LDA gives a (001)-oriented surface of AlZr4 in I4/m, No. 87 (8.5 Å film) (remark: doubtful: it includes the strain energy of another functional's geometry) a specific surface energy of 1.78 J/m2.